- Ag2CuPS4 [I-4]: optB88-vdW hole effective mass mh* harmonically averaged over directions 0.883 m_0
- paraelectric barium aluminate, +5.4% shear deformation between [1-100] and [0001]: r2SCAN+D3(BJ)-ATM static dielectric constant 10.7
- BaSrPH [P63mc]: GGA-PBEsol cell volume per atom 27.6 Å³/atom
- La3AgAl3Ge2 [P-62m]: PET-MAD-S 1.6 (machine-learned potential) elastic modulus C44 48.67 GPa, polycrystalline Poisson's ratio ν (Hill average) 0.325, isotropic aggregate VP 4.129 km s⁻¹, transverse wave speed cT in a polycrystalline solid 2.105 km s⁻¹, elastic Debye temperature θD 245.7 K